baddeleyite (O2Zr), O monovacancy paired with a Sr atom occupying a Zr lattice site, charge -1, spin 1/2, on the O site with 3 Zr at a mean 2.09 Å, about C1 symmetry, nucleus: O with 3 Zr at 2.07 to 2.15 Å, 2.15 Å from the atom with the most spin by HSE06 → ¹⁷O HFC principal value Aii (lowest in magnitude) -3.61 MHz, principal component of A(¹⁷O) with the second-largest magnitude -3.65 MHz, ¹⁷O A-tensor eigenvalue of largest magnitude -10.8 MHz, core contribution to the ¹⁷O Fermi contact term 1.52 MHz
GeSe glass, reaction Ge-Se + CH3OH → Ge-OCH3 + H-Se of one molecule with one Ge-Se bond, single reaction site picked for a low TS: breaking bond 2.36 Å, first shell of attacked Ge 4 Se, first shell of leaving Se 2 Ge, angle at leaving atom 97° by r2SCAN+rVV10 (remark: a learned potential made the glass) → computed gamma-point energy gap of the simulation cell before exposure to the molecule 1.00 eV, computed Eg (supercell, Γ, pre-reaction complex) 1.02 eV, computed Eg(Γ) of the product cell 0.99 eV
wurtzite AlN in P6_3mc, N interstitial paired with a Sc atom occupying an Al lattice site, lowest-energy configuration for each charge state by HSE06 (remark: not checked against measurements) → lowest eigenvalue of the elastic dipole tensor in charge state -1, with the Fermi level at the VBM (positive for lattice expansion) 7.4 eV, elastic dipole tensor, middle principal component, q = -1, EF at VBM, positive if the defect expands the lattice 30.6 eV, largest principal elastic dipole component, q = -1, Fermi level referenced to and set at the VBM (positive sign for lattice dilation) 31.3 eV
magnesium on the gallium site near the Al2O3/Al0.25Ga0.75N(0001) interface, depth 3.5 Å in the Al0.25Ga0.75N, Ga-polar (0001) face against Al2O3, interface 1 by TASK (remark: one site in one model; shallow levels aren't counted) → preferred charge state in the p-type limit (Fermi level at the Al0.25Ga0.75N VBM) 0.00 e, stable charge state at the CBM of Al0.25Ga0.75N -1 e
(0001) face of β-Si3N4 bearing 6.0 NH2 and 6.0 NH per 100 Å², reaction N-H* + N-Si(NH2)3* → (N)2Si(NH2)2* + NH3 (condensation; following N-H* + SiCl4 → N-SiCl3* + HCl and then N-SiCl3* + NH3 → N-SiCl2(NH2)* + HCl and then N-SiCl2(NH2)* + NH3 → N-SiCl(NH2)2* + HCl and then N-SiCl(NH2)2* + NH3 → N-Si(NH2)3* + HCl; the grafted Si is bonded to one NH of the surface), slab area 1.50 nm² per cell by HSE06-D3(BJ)//r2SCAN+rVV10 → computed thin-slab band gap including surface states before the reaction 4.11 eV, vacuum-referenced highest occupied level of the unreacted slab -4.95 eV, lowest unoccupied eigenvalue of the slab prior to the step (E_vac = 0) -0.84 eV, computed energy gap of the thin slab including surface states at the reaction's saddle point 3.60 eV, computed energy gap of the reacted thin slab including surface states once any gaseous product has left 4.18 eV, position of the slab's highest filled level on the vacuum scale following the reaction and release of any volatile product -5.00 eV
aqueous cleavage of the Ti-N bond of Ti(NH2)3-NHTi(NH2)3 (a cluster model of a nitrogen-rich nitride of Ti) by HO2⁻ (keeping its O-O bond), 3 additional explicit water molecules, 1 M etchant, pathway in which the metal first binds the incoming group by ωB97M-V/C-PCM//B3LYP-D4 (remark: this method missed its lab check; includes the metal's uptake of water; the metal may hold too few waters; forms with a further bridge, which can be much lower, were left out) → free energy of the fourth intermediate referenced to the isolated reactants, bond still whole with a new group other than water on the metal, T = 25 °C -346.0 kJ/mol, ΔG(TS4) vs. separated reactants (Ti–N cleavage, 25 °C) -311.4 kJ/mol, ΔG of the product complex vs. separated reactants (25 °C) -342.1 kJ/mol
hydroxylated (-111) surface of monoclinic HfO2, bearing 2.3 terminal and 2.3 bridging OH groups per square nanometre, reaction O-Ti(OiPr)3* + H2O → O-Ti(OH)(OiPr)2* + iPrOH (co-reactant's ligand exchange; following O-H* + Ti(OiPr)4 → O-Ti(OiPr)3* + iPrOH; the grafted Ti is bonded to two O of the surface), periodic surface cell, 1.31 nm² by r2SCAN+rVV10 → net charge of the reacting Hf atom from Bader analysis of the transition state 2.75 e, net charge of the reacting Ti atom from Bader analysis of the transition state 2.25 e, net charge of the reacting H atom from Bader analysis of the transition state 0.64 e
a-InGaZnO4 at a surface coverage of 6.9 OH/nm², reaction O-H* + W(NtBu)2(NMe2)2 → O-W(NtBu)2(NMe2)* + HNMe2 (first ligand exchange), slab area 1.16 nm² per cell by r2SCAN+rVV10 (remark: not checked against measurements; one patch of a glass that a learned potential made) → energy of adsorption of the unreacted species (exothermic taken as negative) -1.51 eV, ΔE_rxn (separated reactants → separated products) -1.35 eV, reaction energy at the best site found, after byproduct desorption and relative to the separated reactants -1.71 eV, pre-desorption reaction energy E_rxn (vs. separated reactants) -1.90 eV, gaseous product desorption energy 0.54 eV
Ga2O3 in the amorphous phase, O atom (neighbours Ga at 1.86 Å (which has 4 O), Ga at 1.92 Å (3 O), Ga at 1.92 Å (5 O); 3.08 Å from the defect) at an O vacancy holding one H (charge -1; as H on metal; the missing O was bonded to 3 Ga; nearest metals Ga at 1.5 Å, Ga at 1.8 Å, Ga at 2.2 Å, Ga at 3.3 Å and Ga at 3.4 Å) by r2SCAN (remark: not checked against measurements; a learned potential made the glass; metals trap two of the electrons; without the cell's charged background, about 0.2 eV higher per unit of positive charge; with the core hole its sign may differ) → initial-state O 1s core-level binding energy shift relative to the O average in the defect-free film -0.08 eV, initial-state O 1s core-level binding energy shift relative to the same atom in the defect-free structure -0.45 eV
α-quartz SiO2(10-10) with 7.6 vicinal silanols per nm², Cl atom (bonded to Hf; 2.3 Å above the adsorbate-free surface's top heavy atom; one of 3 alike) of intact adsorbed HfCl4, coverage 0.76 per nm² by HSE06 ΔSCF on r2SCAN+rVV10 geometries (remark: not checked against measurements) → Cl 2p3/2 BE shift (reference: Cl attached to Hf in HfCl4 vapor) -1.18 eV
amorphous GaZnO_x (Ga/Zn = 5/1), O atom (bonded to 2 Ga and 1 Zn at 1.84 to 1.92 Å), undefected host, quenched structure no. 7 by LAK on r2SCAN geometries (remark: such values missed their lab check; a learned potential made the glass) → C_Q(¹⁷O) 6.10 MHz
fluorinated monoclinic HfO2(-111) surface at a F coverage of 18.3 nm⁻², reaction Hf* + 4 F* + 2 Hacac(g) → Hf vacancy + HfF2(acac)2(g) + 2 HF(g) at a top Hf atom (originally bonded to 6 F; already out on the surface, 6.3 Å from its lattice site), 1.31 nm² supercell with the surface rebuilt by HSE06-D3(BJ)//r2SCAN+rVV10 (remark: r2SCAN+rVV10 missed its lab check on which materials etch; the surface has many rebuilt forms, and lower ones may exist; the surface is metastable, as it has a lower form) → net reaction energy per atom removed 1.91 eV
GaN in P6_3mc, zinc on the gallium sublattice at a threading edge dislocation with b = 1/3⟨11-20⟩, Burgers vector 1/3⟨11-20⟩, line along [0001], glide plane (1-100), core structure: 5/7 ring, one defect per 10.4 Å of line by r2SCAN → dNN(Zn) at the dislocation core, q = +1 1.88 Å, Löwdin atomic charge of Zn at the dislocation core (defect charge state +1) 1.46 e, lowest-energy site to core center distance (q = +1) 1.4 Å, Voronoi excess volume, before segregation, of its most favourable core site at charge +1 13.2 %
O vacancy near the amorphous La2O3/amorphous HfO2 interface, at a depth of 3.2 Å in amorphous HfO2 from interface 2, 3-fold coordinated by Hf, EF = E_VBM of a-La2O3, relative to molecular O2 by HISS (remark: one site in one model; not converged with the cell's size; a lower structure may be missing; not checked against measurements) → ΔHf (q = +2) -1.38 eV
the reaction Si2H6* → 2 SiH3* on Si-terminated NbSi2(10-12) precovered with 6.5 Br per nm², 1.53 nm² cell by optB88-vdW//rev-vdW-DF2 (remark: the same calculation in rev-vdW-DF2 missed its lab check on clean surfaces' barriers; the surface itself rearranges; the layer rearranges into a higher form than its reference, and a lower one may exist; only an estimate, as no saddle converged) → activation barrier for the back reaction starting from separately adsorbed products 1.76 eV, transition-state energy relative to the gas-phase reactant 1.38 eV
near-interfacial oxygen vacancy in the Al2SiO5/GaN(0001) system, 5.0 Å into the amorphous Al2SiO5 from interface 1, the Ga face, (0001), of GaN against Al2SiO5, total charge 0, reaction: the O vacancy + H2 → 2 H on its cations by RPBE + transition-state theory with a kT/h prefactor (remark: one path at one site in one model; may include a change elsewhere in the stack; not checked against measurements) → log10(kf/s⁻¹) with zero-point energy correction at 125 °C -8.8, log10(kf/s⁻¹) with zero-point energy correction at 400 °C 0.3, log10(k_reverse [s⁻¹]) at 125 °C, incl. ZPE -14.0, log10(k_reverse [s⁻¹]) at 400 °C, incl. ZPE -2.8